Computed values

When orthorhombic Pd2B(010) on an anti-Ruddlesden–Popper Ca4Bi2O(001) substrate is calculated with r²SCAN+rVV10 (remark: this method failed a lab check: work of separation), the work of interfacial separation is 1.72 J m-2.